Computed values

ωB97M-V//ωB97X-D3(BJ) gives the gas-phase dissociation Al(C5Me5)Me2⁺ → AlMe2⁺ + C5Me5 (remark: not checked against measurements) a dissociation energy D_0 of 2.43 eV.
optB88-vdW//r2SCAN+rVV10 gives the reaction SiH3Me → SiH2Me* + H* (SiH3Me = methylsilane) on pristine Si(100) with tilted dimers in a p(2×2) arrangement (1.18 nm² supercell) (remark: not checked against measurements) a reaction energy to the adsorbed products, relative to the separated reactants of -2.22 eV.
r2SCAN+rVV10 predicts that the etch step *Ga + *OH + HF(g) → *Ga-F + H2O(g) (HF turning OH into H2O, with its F going to Ga) on amorphous InGaZnO₄ (6.9 OH/nm²) (1.16 nm² surface cell) (remark: one patch of a glass that a learned potential made; the surface is metastable, as it has a lower form) has a bond length of the newly formed Ga–F bond in the product state of 1.75 Å.
PBE0-D3(BJ)//ωB97X-D3(BJ) gives the Mo(O₂CH)₂⁻ (rearranged structure) + O₂CH product channel of electron attachment to Mo(O₂CH)₃ in the gas phase (remark: not checked against measurements; a ground state's spin is unsure) a 0 K thermochemical threshold energy of 3.22 eV.